## reaction of adsorbed NH₃ with adsorbed Cl to form adsorbed NH₂ and adsorbed HCl on the Al-terminated (101̄1) facet of Ni₂Al₃
optB88-vdW//rev-vdW-DF2 results
remark: the same calculation in rev-vdW-DF2 missed its lab check; a lower minimum lies just before the saddle
activation barrier from the separately adsorbed reactants: 1.60 eV